DFT results

1. cubic rubidium dodecahydro-closo-dodecaborate (Rb2B12H12) in Fm-3: HSE06 calculated direct band gap 6.70 eV